Calculated properties

* GeSi3 (Pmma): GGA-PBE calculated smallest direct gap 0.629 eV
* TiWO₅ (#9), +2.4% biaxial strain in the (100) plane, other dimensions held: PBE+U calculated smallest direct gap 2.384 eV
* CdHgI₄ (#115), -0.75% biaxial strain in the (001) plane: PBE+D3(BJ) calculated smallest direct gap 1.473 eV
* BiScSb₂Te₆ (#160): r2SCAN+rVV10 calculated smallest direct gap 0.747 eV